Computed values

With r2SCAN+rVV10, we obtain for a freestanding (110)-oriented film of rocksalt ZnO (Fm-3m, 10 cation layers thick) (2×2 cell, with 3 H2O taken up on each face per 51 Å² cell) (remark: not checked against measurements) a mean cation–OH bond distance for 4-fold coordinated OH at the surface of 2.16 Å and a mean QTAIM charge of surface OH with 4 nearest-neighbour cations of -0.68 e.